DFT results

Task: estimate the HISS result for SrBPO5 in P3121.
Answer: calculated widest gap near the Fermi level 8.483 eV and calculated gap between filled and empty levels 8.483 eV

Task: estimate the r²SCAN+rVV10 result for C substituting for B in Mn2Co21B6 in Fm-3m (1 in 6) (remark: doubtful: it includes the strain energy of another functional's geometry).
Answer: substitution energy 1.03 eV

Q: What does vdW-DF2 give for the (11-20) surface of In4P2AsSb in P3m1 (8.6 Å film)?
A: The ionization energy is 5.30 eV.

Task: estimate the DFT-PBEsol result for the (11-20) face of trigonal Sc2AuGa3 in P3m1 (10.8 Å film).
Answer: work function 4.34 eV

Task: estimate the DFT (r2SCAN) result for the (110) face of monoclinic VPt4Pd2 in C2/m (3.5 Å film).
Answer: surface energy 2.00 J/m2

Q: What does DFT (LDA) give for Ga-site In (In_Ga) (site 2 of 3) in orthorhombic Ga6AlSb7 in Imm2 (1 in 12) (remark: doubtful: it includes the strain energy of another functional's geometry)?
A: The substitution energy is 0.16 eV.

Q: What does DFT (LDA) give for monoclinic BaNiGa2 in P21/m?
A: The density of states within about 0.4 eV of the Fermi level is 0.598 states/eV per atom.

Q: What does r²SCAN-L give for monoclinic Sr2FeTaO6 in P21/c (remark: not the ground state)?
A: The largest spin moment on one atom is 4.010 μB.

Task: estimate the HISS result for the (010) face of orthorhombic Cd3Se2Te in Imm2 (19.8 Å film).
Answer: ionization energy 6.12 eV

Q: What does MACE-MPA-0 (machine-learned potential) give for a neutral native Ti interstitial (Ti_i) in tetragonal Ba2Ti2O5 in P4/mmm (36-atom cell, from the pure elements)?
A: The formation energy is 3.92 eV.

Q: What does hybrid DFT (HSE06) give for the (001) face of orthorhombic K2MgH3F in Immm (13.3 Å film)?
A: The ionization energy is 4.25 eV.

Task: estimate the MACE-MPA-0 (machine-learned potential) result for Mg4Pd5Cu in P4/mmm.
Answer: volume 15.5 Å³/atom

Q: What does DFT-PBEsol give for the (11-20) surface of Ti3TaC2N2 in R-3m (7.6 Å film)?
A: The work function is 3.63 eV.

Q: What does DFT (r2SCAN) give for tetragonal BaMgAg2In in I-4m2?
A: The lattice constant a is 4.589 Å, the lattice constant c is 12.62 Å, the density is 6.151 g/cm³, the mean distance to the nearest neighbour is 3.002 Å and the shortest distance between two atoms is 2.866 Å.

Task: estimate the DFT (r2SCAN) result for NbIr4Al5 in P4/mmm.
Answer: density of states within about 0.4 eV of the Fermi level 0.261 states/eV per atom

Q: What does SevenNet-l3i5 (machine-learned potential) give for orthorhombic Sr3SeTe2 in Immm?
A: The lowest optical phonon at the zone centre (negative if imaginary) is 55.13 cm⁻¹.

Task: estimate the hybrid DFT (HSE06) result for monoclinic Li6S2Se in C2/m.
Answer: calculated widest gap near the Fermi level 4.069 eV and calculated gap between filled and empty levels 4.069 eV

Task: estimate the DFT (r2SCAN) result for Al-site Zn (Zn_Al) in orthorhombic La5Pd2Al in Fmmm (1 in 4).
Answer: density of states within about 0.4 eV of the Fermi level 1.071 states/eV per atom

Task: estimate the optB88-vdW result for the (110) surface of Sc2ZrZn in P4/mmm (9.0 Å film) (remark: doubtful: it includes the strain energy of another functional's geometry).
Answer: surface energy 1.38 J/m2

Q: What does DFT (r2SCAN) give for the (10-10) face of hexagonal Zr2Co3Al in P63/mmc (13.1 Å film)?
A: The mean distance to the nearest neighbour is 2.505 Å, the distance between the film's outermost nuclei is 11.71 Å and the shortest distance between two atoms is 2.281 Å.

Q: What does r²SCAN+SOC give for Sr substituting for Ba in BaYIn2 in P4/mmm (1 in 8)?
A: The density of states within about 0.4 eV of the Fermi level is 0.602 states/eV per atom.

Task: estimate the DFT (r2SCAN) result for monoclinic Ge8Si5C3 in Cm.
Answer: lattice constant a 6.359 Å, lattice constant b 3.671 Å and lattice constant c 24.32 Å

Q: What does r²SCAN-L give for the (001) face of monoclinic Au5Cu4Ga2 in C2/m (9.6 Å film)?
A: The density of states within about 0.2 eV of the Fermi level is 0.338 states/eV per atom.

Task: estimate the DFT (r2SCAN) result for Mg-site Al (Al_Mg) (next to 3 Ir and 5 Rh) in rhombohedral Mg4IrRh3 in R-3m (1 in 16).
Answer: density of states within about 0.4 eV of the Fermi level 0.632 states/eV per atom

Task: estimate the hybrid DFT (HSE06) result for a neutral missing Te atom (v_Te) (next to 1 Ca, 3 Pb and 2 Sn) in monoclinic CaPb2SnTe4 in P2/m (32-atom cell, from the pure elements) (remark: doubtful: it includes the strain energy of another functional's geometry).
Answer: formation energy 2.43 eV

Q: What does HISS give for the (100) face of orthorhombic Sc2Ag3Ga2 in Cmmm (10.3 Å film) (remark: doubtful: the differences between the cells may be largely numerical noise or rounding)?
A: The work function is 3.84 eV.

Q: What does PET-OMat-S (machine-learned potential) give for Ta5VFeIr in Pmm2?
A: The formation energy is -0.24 eV/atom.

Q: What does DFT (r2SCAN) give for Na substituting for Sc in B1 ScS (1 in 16)?
A: The lattice constant a is 5.226 Å, the mean distance from the doped site to its 6 nearest neighbours is 2.654 Å and the change in volume per atom is 0.963 %.

Q: What does DFT-PBEsol give for the (110) face of cubic TaVRuAl in F-43m (4.4 Å film)?
A: The surface energy is 2.51 J/m2.

Q: What does r²SCAN+D3(BJ) give for monoclinic W3MoSSe7 in Cm?
A: The lattice constant a is 26.60 Å, the lattice constant b is 3.283 Å and the lattice constant c is 5.686 Å.

Q: What does PET-OMat-S (machine-learned potential) give for rhombohedral RuRh2Pd in R-3m?
A: The volume is 14.3 Å³/atom.

Task: estimate the v2-sregTM result for tetragonal Sc4AsS4 in I4/m.
Answer: density of states within about 0.4 eV of the Fermi level 0.305 states/eV per atom